## tetragonal In2TeN (No. 123)
HSE results
remark: doubtful: it includes the strain energy of another functional's geometry
enthalpy of mixing ΔH_mix from the Fm-3m end members InTe and InN: 886.1 meV/atom